Simulation summary

formula, space group, system, method, average N–N bond length over 3 bonds to the defect N [Å]
β-silicon nitride, P6_3/m, "N on the Si site, Cs-symmetric defect, net charge +2", PBEsol at r²SCAN's lattice, 1.359